{"formula": "InGaAl8N10", "sg": "P4/m", "xc": "LDA", "ΔE_mix vs. I4/m GaAl4N5 and I4/m InAl4N5 [meV atom⁻¹]": 10.98}